Computed values

- Al4AsP2Sb (space group No. 38), As-site Te (Te_As), 1/6 substitution: r2SCAN meta-GGA (remark: doubtful) substitution energy 1.13 eV
- (100) ordered Cd0.6Zn0.4S surface (space group No. 5), 17.9 Å thick layer: HISS theoretical band gap 2.46 eV
- K2NaTiOF5 (space group I4mm), (100) surface, 5.9 Å film: HSE06 hybrid DFT theoretical band gap 6.44 eV
- Ge2SbS3 (space group P-1), Se substituting for Sb, 1 in 6: r2SCAN meta-GGA (remark: doubtful: it includes the strain energy of another functional's geometry) substitution energy 0.75 eV